Calculated properties

[r2SCAN on r2SCAN+rVV10 geometries] amorphous WO3 network, reaction W-O + HCl → W-Cl + H-O of one molecule with one W-O bond, at one 1.69 Å bond picked as typical, with the attacked W bonded to 5 O, and the leaving O to 1 W (remark: not checked against measurements; a learned potential made the glass; its cells are open ones, with large voids; the search is unsure in glasses with a metal): energy of the molecule beside the bond before it reacts (relative to the free gas and the empty glass) = 0.34 eV
[optB88-vdW//rev-vdW-DF2] CH2* → CH* + H* on Co/Si-terminated CoSi2(110) (remark: not checked against measurements): reaction energy (each species adsorbed separately) = 0.49 eV
[PBEsol on HSE06 geometries] HfSiO4 [I41/amd], B on Si's site next to P on Si's site, charge +1, spin 1/2, about Cs symmetry, nucleus: Si with 4 O at 1.62 to 1.63 Å, 3.22 Å from the atom with the most spin: net spin on the atom (in its Voronoi cell) = -0.001 electrons
[r2SCAN with HSE06 band edges] HfZrO4 [P-1], Sc on Hf's site, an ordered alloy (remark: less sure for a partly filled d or f shell; the host's gap may be too narrow; this method missed its lab check): transition level above valence band (+1/-1) = 0.78 eV, transition level below conduction band (+1/-1) = 4.60 eV
[rev-vdW-DF2//r2SCAN+rVV10] clean Si(001) 2×1 surface, four-dimer cell, neutral Ga atom on Si's site, 1.18 nm² cell (remark: r2SCAN+rVV10 missed its lab check; includes a rearrangement of the surface; may include the trapping of the dopant's carrier): segregation energy from the ninth atomic layer to the second atomic layer (negative if favourable) = -0.38 eV
[HSE06 hybrid DFT] wurtzite AlN [P63mc], Sc on Al's site next to a vacancy of Al, charge 0, spin 3/2, about Cs symmetry, nucleus: Al with 4 N at 1.87 to 1.89 Å, 1.87 Å from the atom with the most spin, mean of 2 alike, the higher in isotropic coupling's size of 2 such (remark: the isotropic part lacks core polarization): isotropic ²⁷Al hyperfine coupling a = -9.07 MHz, axial ²⁷Al hyperfine coupling b (A∥ = a + 2b) = 0.35 MHz
[r2SCAN+rVV10] otherwise bare InSb(110), reaction C2H5* → H* + C2H4(g) (β-hydride elimination; the group's β H atom goes to a surface Sb atom that is three or more bonds from its site) at two bonded surface atoms (In-C2H5 and bare Sb), 1.80 nm² cell: length of the new H-Sb bond in the product = 1.70 Å
[DLPNO-CCSD(T)/CBS//B3LYP-D4 plus ωB97M-V/SMD solvation with no outer waters and a literature proton hydration energy] aqueous-phase deprotonation step [Sn(C2H3O2)(OH)3(H2O)2] → [Sn(C2H3O2)(OH)4(H2O)]⁻ + H⁺, ligand, in any protonation state: acetate (remark: the same calculation in ωB97M-V/SMD missed its lab check; the method's mean absolute error on like measurements is 4.4 log units): pKa at 25 °C = 4.1
[RPBE] Al [Fm-3m], lattice vacancy next to interstitial fluorine (remark: not checked against measurements): formation energy relative to that of F's most stable site = 0.00 eV
[r2SCAN meta-GGA] cubic Y2O3, interstitial hydrogen next to a silicon substitutional on yttrium, charge 0, on the Y site with 6 O at 2.28 Å (remark: such values missed their lab check, which had only other elements): initial-state Y 3d binding-energy shift from the perfect crystal (mean over 2 atoms 3.5 Å from the defect's centre) = 0.22 eV, initial-state Y 3d binding-energy shift from the perfect crystal (mean over 3 atoms 3.8 Å from the defect's centre) = -0.21 eV, initial-state Y 3d binding-energy shift from the perfect crystal (mean over 2 atoms 4.2 Å from the defect's centre) = 0.24 eV
[LAK on r2SCAN geometries] amorphous form of Ga2O3, O atom (bonded to 3 Ga; 2.65 Å from the defect) at an O vacancy holding one H (charge -1; as H on metal; the missing O was bonded to 3 Ga; nearest metals Ga at 1.6 Å, Ga at 1.9 Å, Ga at 2.1 Å, Ga at 3.2 Å and Ga at 3.4 Å) (remark: such values missed their lab check; a learned potential made the glass; metals trap two of the electrons): quadrupole coupling C_Q of ¹⁷O = 4.83 MHz
[HSE06 hybrid DFT] monoclinic HfO2 [P2_1/c], tungsten substitutional on hafnium next to a calcium substitutional on hafnium, charge -1, spin 1/2, about C1 symmetry, nucleus: Hf with 7 O at 2.04 to 2.23 Å, 3.41 Å from the atom with the most spin (remark: hardly checked against measurements for such a metal; the isotropic part lacks core polarization): isotropic ¹⁷⁷Hf hyperfine coupling a = 24.9 MHz, axial ¹⁷⁷Hf hyperfine coupling b (A∥ = a + 2b) = 0.81 MHz
[PBEsol ΔSCF on r2SCAN+rVV10 geometries] α-cristobalite SiO2(101) with 4.9 single silanols per nm², O atom (in C6H15O6Si; bonded to C and O) of the adsorbed product of the step O-Si(OEt)3* + O3 → O-Si(OEt)2(OCHMe-OOOH)* (earlier: Si(OEt)4 binds at O-H and loses OEt as EtOH), coverage 0.61 per nm² (remark: its lab check passed, but had no case like this; the product may have lower forms): core-level O 1s binding energy (from the vacuum level of the adsorbate-free surface, calibrated to one measured line) = 539.48 eV, core-level O 1s binding-energy shift (relative to the substrate's own line) = 1.54 eV
[r2SCAN+rVV10] RuAl(110) with 1.0 Cl per nm² on its terrace, etch step *RuCl2 + *Cl → RuCl3(g) (the Ru is an adatom, and takes Cl from the terrace), 1.00 nm² cell (remark: r2SCAN+rVV10's magnetism here may be an artefact; the open-shell product is less sure): zero-point correction to the reaction energy (to the separated products) = -0.04 eV
[HSE06 hybrid DFT] α-Al2O3 [R-3c], Ca on Al's site next to interstitial H, charge -1, spin 1/2, about C1 symmetry, nucleus: O with 4 Al at 1.86 to 1.98 Å and 1 H at 2.06 Å, 2.06 Å from the atom with the most spin, the higher in isotropic coupling's size of 2 such (remark: this charge is never the stable one): isotropic ¹⁷O hyperfine coupling a = -37.0 MHz, axial ¹⁷O hyperfine coupling b (A∥ = a + 2b) = -8.70 MHz, quadrupole coupling eQVzz/h of ¹⁷O = 2.26 MHz, field-gradient asymmetry η = 0.61, net spin on the atom (in its Voronoi cell) = 0.047 electrons, net s spin on the atom (in its PAW sphere) = 0.004 electrons
[harmonic transition-state theory on rev-vdW-DF2] reaction Rh(cyclo[CCHCHCHCH])(C2H4)2* → Rh(C2H4)2* + cyclo[CCHCHCHCH]* on Si-terminated MnP-type RhSi(011) (axes b < a < c) (remark: this method missed its lab check on barriers; an adsorbate's ring lies on the surface, and has nearly left its metal; the saddle has no imaginary mode on a rigid slab; the barrier may be too low, as DFT didn't follow the whole path): log10 of the forward rate constant in s⁻¹ (200 °C) = 2.0, log10 of the forward rate constant in s⁻¹ (300 °C) = 3.8, log10 of the forward rate constant in s⁻¹ (400 °C) = 5.1
[harmonic transition-state theory on rev-vdW-DF2] the reaction SiF4* → SiF3* + F* on Si-terminated tetragonal WSi2(112) precovered with 14.5 Si per nm², 1.24 nm² cell (remark: this method missed its lab check on clean surfaces' barriers; the barrier may be far too high, as the path may not begin at the reactant's lowest pose; the search may have missed a lower arrangement of the layer; DFT didn't follow the whole path): log10 of the reaction probability per collision from the gas (300 °C) = -7.4
[LC-ωPBE-D3(BJ)/SMD//B3LYP-D4] Si-Si oxidation by H2SO5(aq) at SiF2-Si (edge of H-passivated Si10 cage, Si(100) cluster model), 3 further explicit waters, etchant at 1 mol/L, its parts already together, multistep oxidation (remark: this method missed its lab check; the change with temperature is unreliable): log10 of the Eyring rate per bond in s⁻¹ (80 °C, 1 mol/L of preassociated etchant) = -3.0, log10 of the Eyring rate per bond in s⁻¹ (130 °C, 1 mol/L of preassociated etchant) = -2.3
[PBE0-D3(BJ)//ωB97X-D3(BJ)] the gas-phase protolysis Sn(OH)2Cl2 + H2O → Sn(OH)3Cl + HCl: reaction enthalpy at 298 K = 60.3 kJ/mol
[r2SCAN on HSE06 geometries] GaN, lithium substitutional on gallium next to an iron substitutional on gallium, charge 0, spin 5/2, about C1 symmetry, nucleus: N with 3 Ga at 1.94 to 1.96 Å and 1 Li at 2.30 Å, 3.84 Å from the atom with the most spin (remark: the ground state is unsure; may be spin-contaminated): quadrupole coupling eQVzz/h of ¹⁴N = 3.59 MHz, net spin on the atom (in its Voronoi cell) = 0.692 electrons
[B3LYP-D4/C-PCM] aqueous SiH(SiH3)(OH)-H + H2O reaction (Si-H cleavage, Si cluster model), 3 further explicit waters, in pure water, associative path (remark: this method missed its lab check): Gibbs energy rise at 25 °C (between the two points that set ωB97M-V's barrier) = 111.8 kJ/mol
[HSE06 hybrid DFT] interstitial H near the interface of HfO2 on Ga-terminated GaAs(001), 5.4 Å into the GaAs from interface 2, the lower cation-terminated (001) face of GaAs against HfO2, bonded to 1 As + 1 Ga at charge +1, bonded to 1 Ga at charge -1 (remark: one site in one model; its depth differs with its charge; this method missed its lab check): transition level above valence band of GaAs (+1/-1) = 0.82 eV, transition level below conduction band of GaAs (+1/-1) = 0.43 eV, transition level above valence band of amorphous HfO2 (+1/-1) = 3.05 eV, transition level below conduction band of amorphous HfO2 (+1/-1) = 2.51 eV
[CCSD(T)//ωB97X-D3(BJ)] gas-phase ligand exchange Al(CH3CH(CH3)O)(CH3)2 + SiCl(CH3)3 → Al(CH3)2Cl + Si(CH3)3(OCH(CH3)2) (remark: not checked against measurements): reaction enthalpy at 298 K = -24.5 kJ/mol
[harmonic transition-state theory on RPBE//rev-vdW-DF2] the reaction AlH2(acac)* → AlH2* + acac* on Ir(111), acac: acetylacetonate (remark: the barrier may be far too high, as the path may not begin at the reactant's lowest pose): log10 of the reaction probability per collision from the gas (300 °C) = -12.6
[PBEsol on r2SCAN geometries] TaN [P-62m], interstitial magnesium (remark: not checked against measurements; may not be converged with the cell's size): solution energy (against bulk Mg) = 9.59 eV
[r2SCAN+rVV10] 4H-SiC(0001) with one Si–OH bond at every outermost Si atom, band of the O-H stretch of weakly hydrogen-bonded OH bonded to Mo and Si (2 modes per cell) at the reacting site after the step O-H* + MoO2Cl2 → O-MoO2Cl* + HCl, 1.0 nm² cell (remark: an idealized termination; the product may have lower forms; rough for a hydrogen-bonded group): anharmonic wavenumber (Morse estimate) = 3391 cm-1
[LAK ΔSCF on r2SCAN geometries] amorphous form of InGaZnO4, hydroxyl's O at interstitial H (charge +1) (remark: a learned potential made the glass; some sites aren't minima in HSE06; some sites include a lasting rearrangement of the glass): scatter (1σ) of the core-level O 1s binding-energy shift (over 66 sites) = 0.44 eV
[PW6B95-D3(BJ)//ωB97X-D3(BJ)] vapor-phase ligand metathesis of NbCl5 with GeH4 giving NbHCl4 and GeH3Cl (remark: not checked against measurements): reaction enthalpy at 298 K = 38.7 kJ/mol
[optB86b-vdW on r2SCAN geometries] Zr [P6_3/mmc], lithium substitutional (remark: not checked against measurements): solution energy (against bulk Li) = 0.69 eV
[r2SCAN meta-GGA] amorphous phase of In-Ga-Zn-O with 5:1:6 cation stoichiometry, Zn atom (bonded to 4 O; 3.83 Å from the defect) at interstitial H (charge +1; as a hydroxyl; nearest metals Zn at 2.4 Å, Ga at 2.6 Å, Zn at 2.6 Å, Zn at 2.7 Å and In at 2.8 Å) (remark: such values missed their lab check; a learned potential made the glass): quadrupole coupling C_Q of ⁶⁷Zn = 9.8 MHz, field-gradient asymmetry η = 0.24
[r2SCAN on HSE06 geometries] ZnO, nitrogen substitutional on oxygen next to a silver substitutional on zinc, charge +2, spin 1, about Cs symmetry, nucleus: Ag with 1 N at 2.13 Å and 2 O at 2.25 Å, part of the defect, 2.13 Å from the atom with the most spin (remark: transition-metal guests' couplings missed their lab check; the orbital term is left out, and may be large): isotropic ¹⁰⁷Ag hyperfine coupling a = -59.9 MHz, axial ¹⁰⁷Ag hyperfine coupling b (A∥ = a + 2b) = -5.72 MHz
[HISS] zinc-blende GaAs [F-43m], interstitial Ti, net spin 2 μB at charge +2 and 3 μB at charge +1 (remark: such values missed their lab check): vertical emission energy if radiative (electron capture at charge +2) = 0.79 eV, vertical photoionization energy (electron release from charge +1) = 1.04 eV, vertical emission energy if radiative (hole capture at charge +1) = 0.68 eV, vertical photoionization energy (hole release from charge +2) = 0.93 eV